DFT results

With transition-state theory on optB88-vdW//r²SCAN+rVV10 (no better than guessing on published processes), we obtain for the initial uptake of TiI4 with no inhibitor on bare TiN(100) versus amorphous Si3N4 with 4.3 NH2 and 4.3 NH per nm² (precursor at 10 Pa) (remark: r2SCAN+rVV10 missed its lab check on sticking probabilities; first steps on ideal surfaces, not a film's selectivity; one patch of a glass that a learned potential made; the slab has a lower form; this approach missed its lab check on selectivity; uptake on TiN(100) may be too high) a log₁₀ of the uptake-rate ratio of TiN(100) to Si3N4 at 250 °C of 0.2, a log₁₀ of the uptake-rate ratio of TiN(100) to Si3N4 at 400 °C of 1.2 and a log₁₀ of the uptake-rate ratio of TiN(100) to Si3N4 at 550 °C of 2.1.